- O vacancy with added N near the amorphous Al2O3/amorphous InGaZn4O7 interface, a-InGaZn4O7 side of interface 1, d = 1.0 Å: r²SCAN (remark: one site in one model; a metastable level in HSE06; the glass itself may hold the carrier; a nearby site is lower; a lower state of another sort isn't counted; includes a wider rearrangement of the stack; an unsure charge correction; the same calculation in HSE06 missed its lab check) thermodynamic charge-state transition energy (+5/+4) measured from the valence band top of amorphous InGaZn4O7 0.45 eV
- N on O's site near the interface of amorphous HfO2 on amorphous InGaZn4O7, 0.7 Å into the amorphous HfO2 from interface 2, at a site bonded to 3 Hf: HSE06 (remark: one site in one model; a metastable level; includes a wider rearrangement of the stack; not converged with the cell's size; its depth differs with its charge; this method missed its lab check) thermodynamic charge-state transition energy (+3/+2) measured from the valence band top of amorphous InGaZn4O7 2.16 eV, CTL (+3/+2) depth below the a-InGaZn4O7 CBM 0.31 eV, thermodynamic charge-state transition energy (+3/+2) measured from the valence band top of amorphous HfO2 2.16 eV, CTL (+3/+2) depth below the a-HfO2 CBM 3.39 eV